Calculated properties

r2SCAN+rVV10 on r2SCAN geometries gives decohesion at a (001) layer of nickel atoms substituting for molybdenum in MoSi2 [I4/mmm, tetragonal] (C11b structure, 2.44 Ni per nm² or 1 per 4 primitive cells of the plane, charge-neutral cell, cleaved between atomic planes 1.33 Å apart, Si-terminated on both sides) (remark: not checked against measurements) a change in relaxed work of separation per Ni atom (bulk-to-surface segregation energy, negative if embrittling) of -2.19 eV, a change in relaxed work of separation ΔW_sep/W_sep,0 relative to the pure crystal of -15.6 % and a relaxed cleavage energy (sum over both faces) of 4.62 J m⁻².
r2SCAN+rVV10 gives a surface Ir atom (bonded to 9 Ir, and to Cl of the adsorbate; 1.2 Å below the adsorbate-free surface's top heavy atom) beside intact adsorbed SiMe2Cl2 on Ir(111), with a quarter layer of O in fcc hollows (2×2) (coverage 0.98 per nm²) (remark: at best metastable, as a reacted form is lower) a shortest Ir-Ir bond distance of 2.72 angstrom, a longest Ir-Ir bond distance of 2.73 angstrom and a distance from surface Ir to the bonded Cl atom of the adsorbate of 2.55 angstrom.
rev-vdW-DF2 gives HCHO on Ru(0001) with 1.3 dmpd nm⁻² preadsorbed (1.59 nm² cell, dmpd: 2,4-dimethylpentadienyl) a q_ads (Bader) of -0.67 e, a work-function difference between the surface with and without the adsorbate of -0.01 eV and an ω_max of the adsorbate (harmonic) of 2937 cm-1.
DFT-PBEsol predicts that perovskite BaTiO3 with 1 Mg for Ti and 2 Nb for Ti in 8 formula units (lowest arrangement found, stress-free, space group Cm, pseudocubic axes a ≤ b ≤ c, single domain at 0 K and fixed strain) (remark: the same calculation in r2SCAN+rVV10 missed its lab check; the cell is polar, so this may be a frozen ferroelectric's response) has a dielectric constant along a between fields of ±1 MV/cm of 99.3, a polarization change ΔP along a under 1 MV/cm applied in the dielectrically stiffer sense of 6.50 μC/cm², a stored energy density ∫E dP from 0 to 1 MV/cm along a, in the stiffer sense of 2.86 J/cm³, a P(1 MV/cm) − P(0) along a in the softer sense of 10.90 μC/cm² and an energy storage density at 1 MV/cm along the a axis, in the softer sense of 4.97 J/cm³.
DFT-r2SCAN gives Rh on C's site in TiC [Fm-3m] a net Bader charge of rhodium of -0.90 e, a Rh magnetic moment of 0 μB, a relaxation volume of 14.8 Å^3, a d_min(Rh-Ti) of 2.21 angstrom and a d_min(Rh-C) of 2.43 angstrom.
r2SCAN+rVV10 gives antipolar Pbca-HfO2 with 6.25% of the host cations replaced by gadolinium and 1.56% of the oxygen sites left vacant to compensate (epitaxially strained to the (111) plane of the polar phase at 0% biaxial strain, in its own lowest-energy orientation, single Hf30Gd2O63 SQS) an average AIM (Bader) charge of Gd of 2.21 e, an average AIM (Bader) charge of Hf of 2.73 e and an average AIM (Bader) charge of O of -1.37 e.
r2SCAN on HSE06 geometries gives a nickel dopant on a germanium site (NiGe) in rutile GeO2 (charge -1, spin 1/2, about D2h symmetry, nucleus: Ni with 6 O at 1.88 to 2.00 Å, part of the defect and with the most spin) (remark: transition-metal guests' couplings missed their lab check; much of the isotropic part may be the PAW potential's error; the orbital term is left out, and may be large) an A_iso(⁶¹Ni) of 50.0 MHz.
RPBE//rev-vdW-DF2 predicts that SiH3CH3_ad on the CoSi(100) facet terminated by both Co and Si and already bearing CO at a surface density of 3.4 nm⁻² (periodic surface cell of 1.17 square nanometres) (remark: the same calculation in rev-vdW-DF2 missed its lab check on clean surfaces) has an adsorption energy (negative values indicate binding) of -0.61 eV.
r2SCAN+rVV10//rev-vdW-DF2 gives SiBr_ads + H_ads -> HBr_ads + Si_ads on Mo5Si3(110) (Si-terminated) (remark: not checked against measurements) a reaction energy at infinite separation of the adsorbed species of 1.91 eV.
optB86b-vdW on r2SCAN geometries predicts that manganese diffusion via vacancies in Ta2AlC [P63/mmc, hexagonal] (substitutional on the Al site, paired with V_Al) (remark: the same calculation in r2SCAN missed its lab check; diffusion in real samples may be far faster) has an equilibrium-vacancy diffusion activation energy with μ_Al set to bulk Al of 3.85 eV.
TASK gives O-vacancy defect near the interface of an amorphous ZrO2 film on amorphous SiO2 (distance to interface 2 = 0.6 Å, in a-ZrO2, nearest neighbors 1 × Si, 2 × Zr) (remark: one site in one model; includes a wider rearrangement of the stack; not converged with the cell's size; the same calculation in HSE06 missed its lab check) an effective electron correlation energy, U_eff, of the defect in charge state -1 of -0.17 eV.
r2SCAN+rVV10 gives the band of the Si-H stretch of SiH2 bonded to Cl and Ge (the lower in wavenumber of 2 such; one mode per cell) at the reacting site after the step SiH2Cl2(g) → SiH2Cl* + Cl* (at two bonded surface atoms (bare Si and bare Ge)) on otherwise H-covered Si(110) (1.3 nm² cell) (remark: the product may have lower forms) an average length of the bonds undergoing the stretching vibration of 1.483 angstrom and a Cartesian IFC between the bonded atoms in the bond direction of 16.8 eV/Å².
DFT-r2SCAN gives a strontium dopant on a hafnium site (SrHf) in HfZrO4 [Pc, monoclinic] (polar orthorhombic, layer-by-layer Hf/Zr ordering on (001), defect charge 0) (remark: such values missed their lab check, which had only other elements) an average initial-state Zr 3d core-level shift (CLS, binding-energy scale) from pristine bulk for 2 atoms in the shell 3.6 Å from the defect center, lower in value of the shell's 2 environments of -0.26 eV and a Zr 3d BE(defective) − BE(pristine), initial state only, 2-atom mean for the higher-valued of 2 kinds of site at 3.6 Å from the defect centre of -0.12 eV.
PBEsol + harmonic transition-state theory on rescaled r2SCAN geometries and vibrations predicts that interstitial hydrogen diffusion in Nb4N3 [I4/mmm, tetragonal] (excluding tunneling effects, slowest principal axis of D, parallel to [001]) (remark: not checked against measurements; a lower path may have been missed) has a base-10 logarithm of the diffusivity D (m²/s) at 100 °C of -54.6, a base-10 logarithm of the diffusivity D (m²/s) at 400 °C of -32.4, a base-10 logarithm of the diffusivity D (m²/s) at 800 °C of -22.2, an Arrhenius activation energy E_a of diffusion at 400 °C of 3.67 eV and a log₁₀[D₀/(m² s⁻¹)] at 400 °C of -4.9.
rev-vdW-DF2 gives the band of the bend of OH bonded to Ga and In (the lower in wavenumber of 2 such; one mode per cell) at the reacting site before the step O-H* + Si2Cl6 → O-Si(SiCl3)Cl2* + HCl (SiCl3 = trichlorosilyl) on a-InGaZnO4 with 6.9 surface OH sites per nm² (slab model with a cell area of 1.2 nm²) (remark: not checked against measurements; one small patch, and a learned potential made the glass; less sure, as it couples to atoms that were held) an IR intensity per cell with the field normal to the surface of 15 km/mol.
harmonic transition-state theory on rev-vdW-DF2 predicts that the reaction Rh(C2H4)2(Cp)* → Rh(C2H4)(Cp)* + C2H4* on Rh(111) precovered with 7.6 CO per nm² (periodic surface cell of 1.57 square nanometres) (remark: this method missed its lab check on clean surfaces' barriers; any barrier to entering the layer is left out; may be too fast, as any rise to the separated fragments isn't counted) has a log10 of the reactive sticking coefficient at 300 °C, neglecting site blocking by the layer of -6.3.
HSE06 band edges on the r2SCAN+rVV10 line-up gives ferroelectric orthorhombic (Pca2_1) Hf0.5Zr0.5O2(111) sandwiched between short-circuited Pt(111) electrodes (6 cation planes thick, ordered alloy, fcc Pt strained to fit the film, abrupt single-domain model, polarization counted from cubic fluorite, with 1/2 O added for each outermost cation at its top interface, polarized toward the top interface) (remark: this method missed its lab check; an electrode reconstructed; the film became distorted at an interface) an electron Schottky barrier height with polarization pointing away from the interface of 3.08 eV, a Φ_n (P pointing toward the interface) of 4.01 eV, a hole barrier height for polarization directed away from the interface of 2.72 eV and a hole barrier Φ_h at the interface with positive bound polarization charge of 1.79 eV.
RPBE on r2SCAN geometries gives dissolved Pt in Ru2Al3 [I4/mmm] (rich limits set by the pure elements or spontaneous vacancies, ignoring other compounds) (remark: the same calculation in r2SCAN missed its lab check; this route is in doubt) an equilibrium E_a for Ru-vacancy-assisted diffusion from the ground-state site, Ru-rich of 5.28 eV, a Q (V_Al mechanism, equilibrium, Ru-rich, from the most stable site) of 3.47 eV, a Q (V_Ru mechanism, equilibrium, Al-rich, from the most stable site) of 3.60 eV and an equilibrium E_a for Al-vacancy-assisted diffusion from the ground-state site, Al-rich of 7.40 eV.
DD-r2SCAN gives a tin dopant on a phosphorus site (SnP) in GaP (μ_tot(q = +1) = 2 μB, μ_tot(q = 0) = 1 μB) (remark: the spin is unsure; from an extrapolated curve; such barriers missed their lab check, and real ones can be far lower) a classical hole capture barrier at charge 0 from the configuration coordinate diagram of 0.03 eV.
rev-vdW-DF2 gives solid Mg2(C9H21Si2)4 (C9H21Si2 has SMILES C[Si](C)(C)C=C[CH-][Si](C)(C)C) (molecular crystal, space group P21, 2 formula units per primitive cell) a mass density of 1.018 g/cm³ and a lattice parameter along the unique axis of 12.737 angstrom.
DFT-r2SCAN predicts that a Zn atom (bonded to 4 O; 2.89 Å from the defect) at interstitial H (charge -1; as H on metal; nearest metals In at 1.8 Å, In at 1.9 Å, Zn at 2.9 Å, Zn at 3.0 Å and Zn at 3.2 Å) in amorphous InZnO_x (In/Zn = 1/1) (remark: such values missed their lab check; a learned potential made the glass; usually not the lowest form at this charge) has a ⁶⁷Zn C_Q of 24.6 MHz and a quadrupolar asymmetry parameter η_Q of 0.27.
DFT-r2SCAN predicts that InAs [F-43m, cubic] (fully relaxed (001)[100] shear deformation) has an effective elastic constant of the slowest sound wave at shear strain γ = 28% of 3.0 GPa.
rev-vdW-DF2//r2SCAN+rVV10 predicts that iPrOH adsorbed on fluorinated monoclinic ZrO2(-111), with 18.0 F per nm² (not dissociated, surface concentration 0.75E14 cm-2) (remark: not checked against measurements; the surface is metastable, as it has a lower form; a bond of the surface opens) has an E_ads (negative for stable adsorption) of -1.28 eV.
DFT-HSE06 predicts that Nb on Al's site in alpha-Al2O3 [R-3c] (charge -1, spin 3/2, about C3 symmetry, nucleus: O with 3 Al at 1.79 to 1.93 Å and 1 Nb at 2.11 Å, 2.11 Å from the atom with the most spin, mean of 3 alike) has a ¹⁷O isotropic hyperfine coupling constant of -0.22 MHz, a ¹⁷O dipolar hyperfine coupling T (A∥ = a_iso + 2T) of 1.73 MHz, a ¹⁷O NQCC of 2.18 MHz, an electric field gradient asymmetry parameter of 0.75, a N↑ − N↓ in the atom's Voronoi cell of 0.117 electrons and a p-orbital spin population in the atom's PAW sphere of 0.024 electrons.